[DFT (r2SCAN)] trigonal ScInPbBr6 (space group P312) (remark: without LO-TO splitting): maximum zone-center phonon frequency (no LO-TO splitting) = 223 cm^-1